With MACE-MPA-0 (machine-learned potential), we obtain for Cr3GaC (Cmcm) (remark: without LO-TO splitting) a highest zone-center phonon frequency of 603 cm-1.
Calculations on Cu2 La1 Ni1 (P-1, No. 2) with DFT-PBEsol (remark: without LO-TO splitting) yield a highest zone-center phonon frequency of 268 cm-1.